Simulation summary

InGaAl2SbAs3 (Cm) by HSE06 → theoretical E$_{gap}$ 0.00 eV